Computed values

Within r2SCAN+U and HSE06, Sr2VWO6 (C2/m) is found to have a static k value of 24. SrLa<sub>5</sub>F<sub>17</sub> (P1, No. 1) was studied in r2SCAN, where its static k value equals 14. Within r2SCAN+rVV10 and HSE06, C<sub>6</sub>H<sub>8</sub>CoO<sub>4</sub> (C2/c, No. 15) is found to have a static k value of 5. Cu<sub>2</sub>In<sub>2</sub>SiS<sub>6</sub> (Cc, No. 9) was studied in r2SCAN, where its static k value equals 12. double perovskite Ca<sub>2</sub>LuNbO<sub>6</sub> was studied in r2SCAN, where its static k value equals 34. MgP<sub>6</sub>N<sub>12</sub>H<sub>4</sub> (Cmce, No. 64) was studied in r2SCAN, where its static k value equals 8. AgAu<sub>2</sub>O<sub>4</sub> (I4<sub>1</sub>/a, No. 88) was studied in r2SCAN and HSE06, where its static k value equals 12. Within r2SCAN and HSE06, ScCrS3 (R-3) is found to have a static k value of 17.